Calculated properties

substrate-free ZrO2 film 5 cation layers thick, cut parallel to the (111) plane of the non-polar Pbcn crystal, indices defined for lattice constants 5.0, 5.6, 5.2 Å, nothing adsorbed by one-shot HSE06 on r²SCAN+rVV10 orbitals and geometries (remark: this method missed its lab check; the Pbcn crystal isn't quite a minimum; it may have no barrier to the lower form; only metastable; the k-mesh can miss a band edge) => ionisation energy (from the bulk band edge, mean of both faces) 8.28 eV
Si dangling bond (back-bonded to two Ge and one Si) near the HfO2/SiO2/Si0.75Ge0.25(001) interface with Si0.75Ge0.25 strained to Si, 0.6 Å into the Si0.75Ge0.25 from interface 4, the lower (001) face of Si0.75Ge0.25 against SiO2, total charge 0, reaction: Si• + HF → Si-F + H by LC-ωPBE (remark: one path at one site in one model; the released atom ends up bonded, not free; not checked against measurements) => reaction energy (final less initial state) 0.10 eV
rearranged model of F-containing a-Al2O3 with HF adsorbed at an areal density of 5.4 nm⁻², 1.11 nm² supercell by HSE06//r²SCAN+rVV10 (remark: a rebuilt layer, which a real surface needn't reach; one patch of a glass that a learned potential made) => highest occupied level of the slab's upper half (relative to vacuum) -8.99 eV, lowest unoccupied level of the slab's upper half (relative to vacuum) -2.22 eV
amorphous HfO2 with 6.7 OH per nm², reaction SiH3Me → SiH2Me* + H* (SiH3Me = methylsilane), 1.19 nm² cell by r²SCAN+rVV10 (remark: this method missed its lab check on barriers; one patch of a glass that a learned potential made) => activation barrier (from the adsorbed state) 0.83 eV, transition-state energy (relative to the separated reactants) 0.23 eV